When non-crystalline indium zinc tungsten oxide (Zn/(In+Zn+W) = 0.12, W/(In+Zn+W) = 0.06) is calculated with r2SCAN+rVV10 (remark: a learned potential made the glass; this method failed its lab check; its conductivities tend to be low), the Allen-Feldman thermal conductivity (600 K) is 0.844 W/(m K).